Calculated properties

α-cristobalite SiO2(101) slab bearing 4.9 single silanols (≡Si-OH) per square nanometer of surface, band of the bend of OH bonded to Si (the highest in wavenumber of 6 such; one mode per cell) at the reacting site before the step Si-O-H* + HfCl4 → Si-O-HfCl3* + HCl (earlier: SiCl4 binds at O-H and loses Cl as HCl, then H2O replaces the grafted group's Cl with OH, releasing HCl (three times)), cell covering 1.6 square nanometres
functional: r2SCAN+rVV10
remark: not checked against measurements
IR intensity per cell from the dynamic dipole normal to the surface: 22 km/mol